compound  experiment  functional  remark  result
interface of GaAsP (6.25% P) with InAlP (6.25% In), pseudomorphic on GaAs(001)  -  HSE06 with spin–orbit coupling  -  electron barrier from the first layer into the second -0.288 eV; hole barrier from the first layer into the second 0.853 eV; computed first layer's gap 1.35 eV; computed second layer's gap 1.92 eV
interface of Ge with ZnSe, pseudomorphic on GaAs(110)  the interface of Ge with ZnSe: conduction band offset = 0.51 eV (ZnSe's edge is the higher, average of several measurements, amorphous and crystalline Ge, photoemission)  HSE06 with spin–orbit coupling  this method failed a lab check: barrier for electrons  electron barrier from the first layer into the second 0.0523 eV
interface of InGaAs (50% In) with InAsP (37.5% P), pseudomorphic on InP(001)  -  HSE06 with spin–orbit coupling  -  electron barrier from the first layer into the second -0.00385 eV; hole barrier from the first layer into the second 0.0490 eV; computed first layer's gap 0.652 eV; computed second layer's gap 0.697 eV